First-principles data

An O atom (of a hydroxyl; neighbours Ga at 2.02 Å (which has 5 O), In at 2.16 Å (5 O), In at 2.27 Å (6 O); H at 0.996 Å; 1.0 Å from the defect) at an O vacancy holding two H (charge +2; as one H on metal and a hydroxyl; the missing O was bonded to 2 In, 1 Ga and 1 Zn; nearest metals Zn at 1.8 Å, Ga at 1.9 Å, In at 2.8 Å, In at 2.8 Å and In at 3.2 Å) in amorphous In-Ga-Zn-O (In:Ga:Zn = 3:2:1) was studied in HSE06 on r²SCAN geometries (remark: such values missed their lab check; a learned potential made the glass), where its electric quadrupole coupling constant C_Q of the O-17 nucleus equals -4.56 MHz and its η (EFG) equals 0.61.
A surface N atom (bonded to 3 Si, and to Zr of the adsorbate; 0.3 Å below the adsorbate-free surface's top heavy atom) beside reacted ZrCl4 (split into Cl2Zr (on N and Si) and 2 × Cl (on Si)) on bare β-Si3N4(10-10) (coverage 0.76 per nm²) was studied in r²SCAN on r²SCAN+rVV10 geometries (remark: other products may be lower), where its net Bader charge of the nitrogen atom in the ground state equals -2.29 e and its final-state Bader charge of N, including the core-hole charge equals -1.73 e.